First-principles data

crystal  system  method  remark  initial-state O 1s binding-energy shift (relative to its element's mean in the defect-free film) [eV]  initial-state O 1s binding-energy shift (relative to the same atom without the defect) [eV]
a-InGaZnO$_4$ (cooling rate 3 K/ps)  O atom (bonded to 2 In and 1 Zn; to 2 In, 1 Ga and 1 Zn without the defect; 3.27 Å from the defect) at interstitial H (charge -1; as a hydroxyl; nearest metals Ga at 2.4 Å, Zn at 2.5 Å, Ga at 2.5 Å, Zn at 2.7 Å and Zn at 2.8 Å)  r²SCAN  not checked against measurements; a learned potential made the glass; it may ionize in a larger cell; metals trap two of the electrons, and in HSE06 such forms are almost never as stable as charge +1; includes a lasting rearrangement of the glass; without the cell's charged background, about 0.2 eV higher per unit of positive charge; with the core hole its sign may differ  -0.58  -0.34